Simulation summary

With r2SCAN, we obtain for Al5PAs2Sb2 (space group I-4m2) (on the lattice of Ga5PAs2Sb2) a θD^el of 372.5 K.
With r2SCAN, we obtain for Mg2CdZn4O7 (space group R3m) (-4.5% uniaxial strain along [0001]) a lattice parameter a of 3.307 Å, a unit-cell edge length c of 54.13 Å, a density ρ of 5.195 g/cm³, an average nearest-neighbor distance of 1.962 Å, a shortest O–X distance (X in the first shell) of 1.933 Å and a d_max from O to its first coordination shell of 2.193 Å.
With r²SCAN+D3(BJ)-ATM, we obtain for CsRbNaAs (space group P63mc) (at 2 GPa) a V/N of 33.5 Å³ per atom.
Calculations on C8H6N2O2Te4 (space group P-1) (-1% biaxial strain in the (010) plane) with rVV10 yield a V/N of 14.4 Å³ per atom.